First-principles data

1. MgBe3C4N8 [I222, orthorhombic]: r²SCAN energy of mixing from BeCN2 and MgCN2 in the I-4m2 structure -5.336 meV/atom